Simulation summary

We ran binary-encounter-Bethe (BEB) theory on Hartree-Fock orbitals with an ωB97M-V threshold on gaseous SnF(NH2)2 (name: diamidofluorotin) (remark: not checked against measurements) and found that its k_ion (Maxwellian electrons, k_BT = 2 eV) is 2.7e-16 m³/s, its k_ion (Maxwellian electrons, k_BT = 3 eV) is 1.9e-15 m³/s, its k_ion (Maxwellian electrons, k_BT = 5 eV) is 1.2e-14 m³/s and its k_ion (Maxwellian electrons, k_BT = 10 eV) is 6.1e-14 m³/s.